Calculations on the reaction Si-O + HCl → Si-Cl + H-O of one molecule with one Si-O bond in OH-containing amorphous SiO2 (OH/Si molar ratio 1/6, cell composition Si36O75H6) (site selected as typical, Si–O distance 1.59 Å, first shell of 4 O for the attacked Si and 2 Si for the leaving O, Si–O–Si = 172°) with r2SCAN+rVV10 (remark: not checked against measurements; the glass is a bond-switching model) yield a reactant complex energy with respect to the isolated molecule and the empty glass of 0.09 eV.